{"formula": "monoclinic HfO2", "sg": "P21/c", "case": "As on O's site, charge +2, spin 1/2, on the O site with 3 Hf at a mean 2.08 Å, about C1 symmetry, nucleus: Hf with 6 O at 2.04 to 2.19 Å and 1 As at 2.56 Å, 2.56 Å from the atom with the most spin", "xc": "PBEsol on HSE06 geometries", "remark": "this charge is never the stable one; the isotropic part lacks core polarization", "isotropic hyperfine coupling constant of ¹⁷⁷Hf [MHz]": 14.9, "¹⁷⁷Hf anisotropic hyperfine parameter b (A∥ = a + 2b) [MHz]": 4.95}